DFT results

## monoclinic P21/c-phase ZrO2 containing Ge on 6.25% of the cation sites, with the dopants filling one cation plane and then the adjacent one, normal to the polar phase's c axis, no external stress, supercell composition Zr30Ge2O64
HSE06 on r2SCAN+rVV10 geometries results
remark: not checked against measurements
computed band gap (counting any defect levels): 5.13 eV

## bulk tetragonal (P42/nmc) Hf0.5Zr0.5O2, ordered alloy, clamped to the polar phase's lattice in its (100) plane, pseudocubic indices, fourfold axis in the plane along the polar phase's long axis
PBEsol on r2SCAN+rVV10 geometries results
remark: not checked against measurements
computed band gap: 4.27 eV

## polar orthorhombic (Pca21) HfO2, clamped to the polar phase's (111) plane at +3% biaxial strain, in its own lowest orientation
LDA results
remark: not checked against measurements
computed band gap: 4.29 eV

## zinc-blende phase of Al0.67Sc0.33N in which calcium substitution for 12.5% of the cations is compensated by vacancies on 4.17% of the nitrogen sublattice, fully relaxed, single Al26Sc16Ca6N46 SQS
HSE06 on r2SCAN+rVV10 geometries results
remark: this method missed its lab check
computed band gap (counting any defect levels): 2.55 eV

## wurtzite ZnO with Ca on 25% of the cation sites, (0001) film at 0% biaxial strain, one quasi-random Zn36Ca12O48 cell
LDA results
remark: the same calculation in HSE06 missed its lab check
computed band gap (counting any defect levels): 1.52 eV

## orthorhombic HfO2 (Pbcn, nonpolar) with cation substitution levels of 12.5% Al and 6.25% Ge and a compensating O-site vacancy fraction of 3.12%, fully relaxed, single Hf26Al4Ge2O62 SQS
HSE06 on r2SCAN+rVV10 geometries results
remark: not checked against measurements
computed band gap (counting any defect levels): 5.05 eV

## tetragonal (P42/nmc) Hf0.5Zr0.5O2 with Sr on 3.12% of the cation sites and compensating vacancies on 1.56% of the O sites, clamped to the polar phase's (111) plane at -2% biaxial strain, in its own lowest orientation, one quasi-random Zr16Hf15SrO63 cell
r2SCAN+rVV10 results
remark: not checked against measurements; the tetragonal cell is distorted, and is tetragonal only on average
computed band gap (counting any defect levels): 4.32 eV

## polar orthorhombic (Pca21) Hf0.5Zr0.5O2 with Ca on 6.25% of the cation sites and compensating vacancies on 3.12% of the O sites, (001) layer biaxially strained by 0%, one Hf15Zr15Ca2O62 quasirandom cell, no configurational averaging
HSE06 on r2SCAN+rVV10 geometries results
remark: not checked against measurements
computed band gap (counting any defect levels): 5.10 eV